Calculated properties

| formula | symmetry | system | method | remark | result |
|---|---|---|---|---|---|
| aqueous reaction of [Ga(OH)3-NH2]⁻, a cluster representing GaN in basic solution, with HF2⁻ to cleave the Ga-N bond | - | microsolvated by 3 extra waters, 1 mol/L etchant, metal binds the entering ligand first | B3LYP-D4/C-PCM | this method missed its lab check; continuum solvation is poor at so high a charge; the metal has fewer neighbors than in many solids, so may react far more easily than its film; the metal may hold too few waters; ωB97M-V's barriers on metals are below measured ones | ΔG at 25 °C from the lower to the upper of the two points defining the ωB97M-V barrier 16.7 kJ/mol |
| gas-phase dissociation Te(NMe2)2⁻ → Te(NMe2) + NMe2⁻ | - | - | ωB97M-V//ωB97X-D3(BJ) | not checked against measurements | dissociation energy at 0 K 1.66 eV |
| gas-phase atomization of GaBr to Ga + Br | - | - | B2GP-PLYP-D3(BJ)//ωB97X-D3(BJ) | not checked against measurements | dissociation energy at 0 K 4.19 eV |
| the reaction Ti(N(CH3)2)4* → Ti(N(CH3)2)3* + N(CH3)2* on Si-terminated C54-TiSi2(111) precovered with 17.6 Ti per nm² | - | 1.82 nm² cell | r2SCAN+rVV10//rev-vdW-DF2 | the same calculation in rev-vdW-DF2 missed its lab check on clean surfaces' barriers; the barrier may be too high, as the path starts above the reactants' lowest state; the program warned about an electronic state | ETS relative to the gas-phase reactant -3.29 eV |
| first transition state in the aqueous cleavage of the Ge-N bond of Ge(OH)3-NHGeH3 (a cluster model of germanium oxynitride) by HF | - | 3 further explicit waters, etchant at 1 mol/L, associative path; at this point: Ge-F forms | B3LYP-D4/C-PCM | - | d(Ge–N) for the bond to the leaving group 1.918 Å; magnitude of the imaginary frequency ν‡ 82 cm⁻¹; internuclear distance of the nascent Ge–F bond 2.562 Å; attack angle relative to the bond to the leaving group 74 degrees |
| *NCCN → *CCN + *N over Rh(211) | - | - | harmonic transition-state theory on r2SCAN+rVV10//rev-vdW-DF2 | the same calculation in rev-vdW-DF2 missed its lab check on barriers; the slab's lower magnetic state isn't used | lg(k_fwd/s⁻¹) at 200 °C 1.8; lg(k_fwd/s⁻¹) at 300 °C 3.9; lg(k_fwd/s⁻¹) at 400 °C 5.4; log10 of the backward rate constant in site⁻¹ s⁻¹ at 300 °C and unit coverages -3.6 |
| one Li interstitial in FSG (SiOF) with 7% F | - | Fermi level in the centre of the gap | r2SCAN | not checked against measurements; the glass is a bond-switching model | ground-state charge state 1 e |
| B-Ta2O5 | C2/c | interstitial Mo | r2SCAN | the spin is unsure; a lower state may be missing | number of unpaired electrons per defect of charge 0 0.0; Mo site-projected magnetic moment inside the PAW augmentation sphere, defect charge +5 0.79 Bohr magnetons; Mo site-projected magnetic moment inside the PAW augmentation sphere, defect charge +4 1.52 Bohr magnetons; Mo site-projected magnetic moment inside the PAW augmentation sphere, defect charge +3 2.17 Bohr magnetons; Mo site-projected magnetic moment inside the PAW augmentation sphere, defect charge +2 1.54 Bohr magnetons; Mo site-projected magnetic moment inside the PAW augmentation sphere, defect charge +1 0.80 Bohr magnetons |
| monoclinic zirconia | - | N–vacancy complex (N_O–V_O), charge 0, spin 1/2, on the O site with 4 Zr at a mean 2.21 Å and the O site with 3 Zr at a mean 2.09 Å, about C1 symmetry, nucleus: Zr with 5 O at 2.06 to 2.29 Å and 1 N at 2.09 Å, 3.48 Å from the atom with the most spin | PBEsol on HSE06 geometries | hardly checked against measurements for such a metal; the orbital term is left out, and may be large; the isotropic part lacks core polarization | anisotropic component (A∥ − A_iso)/2 of the ⁹¹Zr hyperfine tensor -9.13 MHz |
| amorphous In-Zn oxide (In:Zn = 1:2) | - | O atom (neighbours Zn at 2.01 Å (which has 4 O), Zn at 2.03 Å (5 O), In at 2.05 Å (4 O), In at 2.25 Å (4 O); 2.44 Å from the defect) at an O vacancy (charge 0; the missing O was bonded to 4 In; nearest metals In at 1.7 Å, In at 1.8 Å, In at 2.5 Å, Zn at 2.9 Å and In at 2.9 Å) | r2SCAN | such values missed their lab check; a learned potential made the glass; includes a lasting rearrangement of the glass | C_Q (e²qQ/h) of ¹⁷O 3.54 MHz; electric-field-gradient (EFG) asymmetry η 0.27 |
| Cp(ads) → cyclo[CCHCHCHCH](ads) + H(ads) on the Si-terminated (111) surface of CoSi2 | - | - | r2SCAN+rVV10//rev-vdW-DF2 | not checked against measurements | energy change of the surface reaction, each species adsorbed on its own -0.14 eV |
| bare W(110) slab | - | reaction Hf(NMe2)4 → C8H23HfN4* + H* (by C-H scission; Hf(NMe2)4 = tetrakis(dimethylamido)hafnium) at a full inhibitor layer of CF3COOH (bound by CF3COOH → C2OF3* + O* + ½ H2; 3.4 per nm²), A = 1.48 nm², P = 10 Pa | transition-state theory on optB88-vdW//r2SCAN+rVV10 | not checked against measurements; from a constrained structure, not a true saddle; with estimated vibrations | log10 of the reaction probability per surface collision at 250 °C 0.0 |
| a-Al3O3N | - | one H2 molecule, most favorable site in one cell, center to nearest glass atom 2.27 Å before insertion, shortest contact after insertion 2.07 Å for H–O | r2SCAN+rVV10 | not checked against measurements; a learned potential made the glass; for the intact gas, which may also react with the glass | incorporation energy relative to the isolated gas species (negative if bound) 0.41 eV; zero-point energy correction to the solution energy 0.17 eV |
| gas-phase EI fragmentation pathway CBrI3 + e⁻ → CI3 + Br⁺ + 2e⁻ | - | - | CCSD(T)//ωB97X-D3(BJ) | - | thermodynamic threshold energy at 0 K 13.81 eV |
| Cl substituting for Rh at the Σ5 (310)[001] symmetric tilt grain boundary in CsCl-type RhAl | - | one solute atom per 0.84 nm² | PBEsol | not checked against measurements | E_seg at the most stable segregation site, relative to a substitutional site in bulk RhAl (negative if bound) -2.25 eV |
| H segregant at the N-terminated Mo(110)/TiN(111) coincidence interface | - | 1 solute per 0.98 nm², 14:13 surface unit cell match, twist angle 0.8°, TiN strain 0.2% and -2.7% | r2SCAN | not checked against measurements; an idealized interface, with no sites tried inside the TiN; the fracture surfaces are metastable | free-surface segregation energy (interstitial, bulk Mo reference, solute on the TiN fracture face, negative = binding) -2.05 eV |
| the gas-phase dissociative ionization e⁻ + InMeF2 → InMeF⁺ + F + 2 e⁻ | - | - | PBE0-D3(BJ)//ωB97X-D3(BJ) | not checked against measurements | thermodynamic threshold energy at 0 K 11.79 eV |
| gas-phase dissociative electron attachment e⁻ + SMe → CH3⁻ + S | - | parent molecule: methanethiyl radical | ωB97M-V//ωB97X-D3(BJ) | not checked against measurements | thermodynamic threshold energy at 0 K 3.13 eV |
| polar orthorhombic (Pca21) ZrO2 with 12.5% Si on the cation sites, the dopants filling adjacent cation planes in turn, normal to the a axis | - | zero stress, Zr28Si4O64 supercell, single domain, axis 1 ∥ long axis, axis 3 ∥ P (fluorite reference) | r2SCAN+rVV10 | not checked against measurements | piezoelectric tensor component d31 1.3 pm/V; piezoelectric tensor component d32 -3.9 pm/V; piezoelectric tensor component d15 -0.1 pm/V; piezoelectric tensor component d24 12.5 pm/V |
| nickel | Fm-3m, No. 225 | one oxygen atom captured by a single vacancy, FM order, CN(O–Ni) = 4 | RPBE | - | closest O-Ni contact 1.97 Å; distance from O to the nearest ideal Ni lattice site (vacant) 0.95 Å |
| the gas-phase ion-pair formation e⁻ + In(NH2)2 → In(NH2)⁺ + NH2⁻ + e⁻ | - | - | CCSD(T)//ωB97X-D3(BJ) | not checked against measurements | thermodynamic threshold energy at 0 K 8.36 eV |
| the reaction CH2CH* → CH2* + CH* on Ni/Si-terminated NiSi(111) | - | - | r2SCAN+rVV10//rev-vdW-DF2 | not checked against measurements | energy change of the surface reaction, each species adsorbed on its own 0.33 eV |
| gaseous V(SH)4 | - | name: tetrakis(sulfanyl)vanadium | ωB97M-V without VV10//ωB97X-D3(BJ) | not checked against measurements | mean static electronic polarisability 19.5 Å³ |
| the gas-phase dissociative electron attachment e⁻ + WF5(OH) → WF4(OH)⁻ + F | - | - | r2SCAN-D4//ωB97X-D3(BJ) | not checked against measurements; a ground state's spin is unsure | thermodynamic threshold energy at 0 K 3.59 eV |
| (2×1)-reconstructed Si(100) carrying one Cl on every dimer atom | - | etch step (*Ge)2(*SiCl)SiCl + HCl(g) → (*Ge)2SiCl2 + *SiHCl (HCl breaking the Si-Si dimer bond; Ge in place of two of the site's Si neighbours), 1.18 nm² slab cell | r2SCAN+rVV10 | - | zero-point energy correction to the pre-reaction adsorption energy 0.02 eV; ΔZPE of reaction (separated reactants → product) 0.07 eV |
| wurtzite GaN | P63mc | Ni on Ga's site, neutral, 3 unpaired electrons, 1e20 defects/cm³ | PBEsol (partly with r2SCAN force constants) + T-matrix and Boltzmann transport | the same calculation in r2SCAN missed its lab check; leaves out scattering by the defect's spin or reorientation | phonon thermal conductivity normal to the c-axis at 300 K 195 W/m-K; c-axis lattice thermal conductivity κL at 300 K 195 W/m-K |
| the gas-phase reaction SiH3(NEt2) + HF → SiH3F + HNEt2 | - | - | ωB97M(2)//PBE0-D3(BJ) | not checked against measurements | molar enthalpy of reaction, Δ_rH_m, at 298 K -83.0 kJ/mol |
| Ru | P63/mmc | F trapped at a vacancy, vacancies in equilibrium, under 1 bar of F2, if no compound forms | r2SCAN | not checked against measurements | log10 of the fluorine solubility (atoms per host atom) at 100 °C -26.6; log10 of the fluorine solubility (atoms per host atom) at 400 °C -16.4; log10 of the fluorine solubility (atoms per host atom) at 800 °C -11.6 |
| the reaction Ti(CH3)Cp2* → TiCp2* + CH3* on Al-terminated Al3Ti(110) | - | - | harmonic transition-state theory on optB88-vdW//rev-vdW-DF2 | the same calculation in rev-vdW-DF2 missed its lab check on barriers; a bond is so stretched that an adsorbate may be little more than its pieces; only an estimate, as no saddle converged | log10 of the backward rate constant in site⁻¹ s⁻¹ at 300 °C and unit coverages 10.9 |
| Cu substituted for one Mo atom 2.3 Å beneath the Mo/Si-terminated tetragonal MoSi2(110) surface | - | - | rev-vdW-DF2 | this method missed its lab check on pure metals | ΔE_sub (Cu from Cu(s), Mo to Mo(s)) 2.91 eV; E_segr from a like site at 4.6 Å depth to this site (negative if exothermic) -0.19 eV |
| formation of MoF5 and HF from MoF6 and a free H atom via gas-phase abstraction | - | - | transition-state theory with Eckart tunneling on CCSD(T)//ωB97X-D3(BJ) | not checked against measurements; its basis overbinds saddles with such heavy atoms, so the barrier is probably too low | log10(k∞/cm³ molecule⁻¹ s⁻¹) at 100 °C -15.9; log10(k∞/cm³ molecule⁻¹ s⁻¹) at 200 °C -14.6; log10(k∞/cm³ molecule⁻¹ s⁻¹) at 300 °C -13.7; log10(k∞/cm³ molecule⁻¹ s⁻¹) at 400 °C -13.0 |
| F adatom overlayer on Mo(111) | - | slab cell with a surface area of 1.2 nm² | optB88-vdW//rev-vdW-DF2 | - | average formation energy per adsorbed species at 0.8 per square nanometre, relative to F2 in the gas phase -4.25 eV; average formation energy per adsorbed species at 2.5 per square nanometre, relative to F2 in the gas phase -4.29 eV; average formation energy per adsorbed species at 5.8 per square nanometre, relative to F2 in the gas phase -4.32 eV; average formation energy per adsorbed species at 8.3 per square nanometre, relative to F2 in the gas phase -4.23 eV; average formation energy per adsorbed species at 11.6 per square nanometre, relative to F2 in the gas phase -3.96 eV; average formation energy per adsorbed species at 14.1 per square nanometre, relative to F2 in the gas phase -3.78 eV |